When VCrC (P3m1) is calculated with DFT-r2SCAN, the real dielectric function ε1(633 nm) is 3.9 and the imaginary part of the dielectric function at 633 nm is 32.

We ran DFT-r2SCAN on Sr2Co4GaSi3 (P4mm) and found that its real dielectric function ε1(633 nm) is 1.4 and its imaginary part of the dielectric function at 633 nm is 11.